First-principles data

LDA gives SnI2 (stannous iodide) [P3m1, trigonal] a calculated band gap of 1.60 eV. When SnI2 (C2/m) is measured, the band gap is 2.4 eV.
SOGGA gives Mg3InGaO6 [R3m, rhombohedral] a calculated smallest direct gap of 2.241 eV.